HSE06 run on α-alumina (space group R-3c, No. 167), Nb_Al, charge -1, spin 3/2, about C3 symmetry, nucleus: Al with 6 O at 1.84 to 2.01 Å, 3.52 Å from the atom with the most spin, mean of 3 alike (remark: the isotropic part lacks core polarization) finished: isotropic component of the aluminum-27 hyperfine interaction = 7.25 MHz, axial part b of the aluminum-27 hyperfine interaction (A∥ = A_iso + 2b) = 0.67 MHz
HSE06 run on aluminum nitride (AlN), Zr_Al–B_Al pair, charge 0, spin 1/2, about C1 symmetry, nucleus: Al with 4 N at 1.89 to 1.91 Å, 5.31 Å from the atom with the most spin (remark: the isotropic part lacks core polarization) finished: isotropic component of the aluminum-27 hyperfine interaction = 12.9 MHz, axial part b of the aluminum-27 hyperfine interaction (A∥ = A_iso + 2b) = 0.75 MHz